An H atom (neighbours Ga at 1.68 Å (which has 3 O), Ga at 1.75 Å (4 O); nearest O at 2.67 and 2.71 Å) at an O vacancy holding two H (charge +2; as one H on metal and a hydroxyl; the missing O was bonded to 2 Ga and 1 Zn; nearest metals Ga at 1.8 Å, Ga at 1.9 Å, Zn at 3.2 Å, Ga at 3.4 Å and Ga at 3.5 Å) in a-GaZnO (Ga:Zn = 2:1) was studied in LAK on r²SCAN geometries (remark: such values missed their lab check, which had only other elements; a learned potential made the glass), where its NQCC C_Q for ²H equals 0.088 MHz and its quadrupolar asymmetry equals 0.10. the aqueous cleavage of the Si-O bond of Si-OH at a corner of the cage Si4O6, whose other corners bear H (a cluster model of SiO2) by OH⁻ (3 further explicit waters, etchant at 1 mol/L, associative path) was studied in r²SCAN-D4/SMD//B3LYP-D4 (remark: this method missed its lab check), where its relative free energy of the product complex (PC) at 25 °C, with the sum of the isolated reactants set to zero equals -36.8 kJ mol⁻¹. Within LAK on r²SCAN geometries, a Zn atom (bonded to 4 O; to 5 O without the defect; 1.83 Å from the defect) at an O vacancy (charge 0; the missing O was bonded to 1 Ga and 3 Zn; nearest metals Zn at 1.4 Å, Zn at 1.8 Å, Zn at 2.1 Å, Ga at 2.2 Å and Ga at 3.5 Å) in a-GaZnO (Ga:Zn = 1:1) (remark: such values missed their lab check; a learned potential made the glass; the sign means little, as η is near 1) is found to have an electric quadrupole interaction constant C_Q(⁶⁷Zn) of -10.1 MHz. Within ωB97M-V/C-PCM//B3LYP-D4, hydrolysis of the Si–O bond in SiF3-OHf(OH)3 (hafnium silicate cluster model) by water in aqueous solution (3 further explicit waters, in pure water, associative path) (remark: this method missed its lab check; the change with temperature is unreliable; the metal has fewer neighbors than in many solids, so may react far more easily than its film; the metal may hold too few waters; forms with a further bridge, which can be much lower, were left out) is found to have a per-bond log10 TST rate (rate in s⁻¹) in water alone at T = 80 °C of 5.1 and a per-bond log10 TST rate (rate in s⁻¹) in water alone at T = 160 °C of 6.3. the aqueous cleavage of the Si-O bond of SiF3-OTi(OH)3 (a cluster model of a silicate of Ti) by water (3 further explicit waters, in pure water, an alternative to the lowest path found, associative path) was studied in ωB97M-V/SMD//B3LYP-D4 (remark: this method missed its lab check; the metal has fewer neighbors than in many solids, so may react far more easily than its film; the metal may hold too few waters; forms with a further bridge, which can be much lower, were left out), where its ΔG‡ at 25 °C (maximum rise in G from the reactants or any prior minimum) equals 54.0 kJ mol⁻¹. a ligand-transfer intermediate in the gas-phase reaction CoCl2 + Al(C2H5)3 → Co(C2H5)Cl + Al(C2H5)2Cl (quartet, with both the old and the new bonds) was studied in ωB97X-D3(BJ), where its integrated spin density on the atoms of reactant 1 equals 2.80. COOH on Ru(0001) with 1.3 cod nm⁻² preadsorbed (1.59 nm² cell, cod: 1,5-cyclooctadiene) was studied in r²SCAN+rVV10//rev-vdW-DF2 (remark: the same calculation in rev-vdW-DF2 missed its lab check on clean surfaces), where its formation energy w.r.t. H2O(g) + CH4(g) + H2(g) equals 0.96 eV. Within RPBE on r²SCAN geometries, vacancy-mediated platinum diffusion in MoN [No. 62] (on Mo's site, paired with a vacancy of Mo, axes b < c < a) (remark: the same calculation in r2SCAN missed its lab check; the perfect host can distort, which makes this less sure; a structure wasn't relaxed in its final electronic state) is found to have an activation energy of diffusion at a fixed vacancy concentration of 2.02 eV. Substitutional rhenium on the molybdenum site in 2H-MoS2 [No. 194] (net spin 0 μB at charge +1 and 1 μB at charge 0) was studied in DD-r²SCAN (remark: such values missed their lab check), where its lattice relaxation energy in charge state +1, starting from the relaxed structure of charge state 0 equals 0.24 eV, its dimensionless Huang–Rhys coupling constant S for the defect relaxing in charge state +1 from its charge 0 geometry equals 12, its effective phonon frequency ħΩ for charge state +1 in the +1/0 configuration coordinate diagram equals 20 meV, its lattice relaxation energy in charge state 0, starting from the relaxed structure of charge state +1 equals 0.12 eV, its dimensionless Huang–Rhys coupling constant S for the defect relaxing in charge state 0 from its charge +1 geometry equals 6.9 and its effective phonon frequency ħΩ for charge state 0 in the +1/0 configuration coordinate diagram equals 18 meV. NZr [No. 225] (in tension along [221], other stresses relaxed) was studied in DFT (PBEsol), where its true stress σ at a tensile strain of 1% equals 3.35 GPa, its true stress σ at a tensile strain of 2.5% equals 8.31 GPa, its true stress σ at a tensile strain of 5% equals 16.2 GPa, its true stress σ at a tensile strain of 7.5% equals 23.7 GPa, its true stress σ at a tensile strain of 10% equals 30.8 GPa and its true stress σ at a tensile strain of 12.5% equals 37.1 GPa. Within PBEsol on HSE06 geometries, substitutional scandium on the silicon site in beta-N4Si3 (charge 0, spin 1/2, about Cs symmetry, nucleus: N with 3 Si at 1.71 to 1.74 Å, 2.74 Å from the atom with the most spin, mean of 2 alike) is found to have an a_iso(¹⁴N) of 0.04 MHz, an axial part b of the ¹⁴N hyperfine interaction (A∥ = a_iso + 2b) of 1.50 MHz, an e²Qq/h (¹⁴N) of -2.06 MHz and a spin-up minus spin-down electron count in the atom's Voronoi cell of 0.025 electrons. the activated complex in the gas-phase protolytic reaction between SiBr2(OCH3)2 and CH3OH that yields SiBr(OCH3)3 and HBr (singlet path) was studied in ωB97X-D3(BJ), where its r_H–Br (forming bond) equals 1.99 Å and its Mayer bond order (MBO) of the H–Br bond being formed equals 0.26.